Computed values

InGaZnO4 (R3m) with Re on 11.1% of the Zn sites (1.4×10²¹ cm⁻³), crystal with Ga and Zn in separate layers, periodic array of neutral dopants, at the undoped r2SCAN lattice, site symmetry 1, no spin-orbit coupling; LAK on r2SCAN geometries (remark: not checked against measurements; another form is close in energy, and other methods may prefer it); calculated mean energy of the lowest majority-spin impurity band in the gap (above the valence band edge): 0.92 eV; calculated bottom of the lowest majority-spin impurity band in the gap (above the valence band edge): 0.91 eV; calculated top of the lowest majority-spin impurity band in the gap (above the valence band edge): 0.94 eV; filling of the lowest majority-spin impurity band in the gap: 100 %; share on Re of the lowest majority-spin impurity band in the gap: 69 %; share on Re's neighbors of the lowest majority-spin impurity band in the gap: 17 %
heavily carbon-doped AlN (P63mc, 2.78% of the aluminum replaced, 1.3×10²¹ dopant atoms/cm³), q = 0 dopants in a periodic supercell, undoped-host r2SCAN lattice parameters, site symmetry Cs, scalar-relativistic; TASK on r2SCAN geometries (remark: not checked against measurements); calculated mean energy of the lowest majority-spin impurity band in the gap (above the valence band edge): 0.92 eV; calculated bottom of the lowest majority-spin impurity band in the gap (above the valence band edge): 0.82 eV; calculated top of the lowest majority-spin impurity band in the gap (above the valence band edge): 0.99 eV; filling of the lowest majority-spin impurity band in the gap: 100 %; share on C of the lowest majority-spin impurity band in the gap: 0.0 %; share on C's neighbors of the lowest majority-spin impurity band in the gap: 70 %
4H-SiC (P63mc) with Tl on 2.78% of the C sites (1.3×10²¹ cm⁻³), periodic array of neutral dopants, site beside 4 Si (hexagonal), at the undoped r2SCAN lattice, site symmetry 3m, no spin-orbit coupling; HSE06 on r2SCAN geometries (remark: not checked against measurements; another form is close in energy, and other methods may prefer it); calculated mean energy of the lowest majority-spin impurity band in the gap (above the valence band edge): 1.07 eV; calculated bottom of the lowest majority-spin impurity band in the gap (above the valence band edge): 0.99 eV; calculated top of the lowest majority-spin impurity band in the gap (above the valence band edge): 1.31 eV; filling of the lowest majority-spin impurity band in the gap: 100 %; share on Tl of the lowest majority-spin impurity band in the gap: 34 %; share on Tl's neighbors of the lowest majority-spin impurity band in the gap: 28 %
P4̅m2 InAlP2 with O at 6.8×10²⁰ cm⁻³ on 3.12% of P sites, non-SOC calculation, ordered alloy host at its undoped r2SCAN lattice constants, periodic neutral impurity array; LAK on r2SCAN geometries (remark: not checked against measurements); calculated mean energy of the lowest majority-spin impurity band in the gap (above the valence band edge): 0.62 eV; calculated bottom of the lowest majority-spin impurity band in the gap (above the valence band edge): 0.52 eV; calculated top of the lowest majority-spin impurity band in the gap (above the valence band edge): 0.67 eV; filling of the lowest majority-spin impurity band in the gap: 100 %; share on O of the lowest majority-spin impurity band in the gap: 12 %; share on O's neighbors of the lowest majority-spin impurity band in the gap: 41 %